## Be3ZnTe3S (R3m)
DFT (LDA) results
remark: doubtful: it includes the strain energy of another functional's geometry
formation energy referenced to the P-43m phases of Be₃ZnTe₄ and Be₃ZnS₄: 59.19 meV/atom